Calculated properties

compound  system  functional  remark  result
HCl on the (211) surface of rhodium precovered with 5.6 chlorine atoms per nm²  simulation cell of 1.07 nm² in the surface plane  rev-vdW-DF2  -  minimum bond length from adsorbed-species chlorine to surface rhodium 2.52 Å; d(Cl–H) in the adsorbate 1.33 Å
AlCl3 adsorbed on the F-precovered (11.9 nm⁻²), Al/Rh-terminated RhAl(110) surface  simulation cell of 1.01 nm² in the surface plane  rev-vdW-DF2  the surface itself rearranges; the layer rearranges into a lower form than its reference; an adsorbed state may be short-lived; it may split as it lands; may include a further rebuilding of the surface  minimum bond length from adsorbed-species chlorine to surface rhodium 2.47 Å; minimum bond length from adsorbed-species chlorine to surface aluminum 2.40 Å; longest Al–Cl bond in the adsorbed species 2.38 Å